DFT results

According to RPBE//r2SCAN+rVV10, the reaction Sb2(g) → Sb2* (adsorption of a growth species) on clean InP(111)A-2×2 (1.80 nm² cell) (remark: not checked against measurements) has an adsorption energy (negative if bound) of -1.22 eV.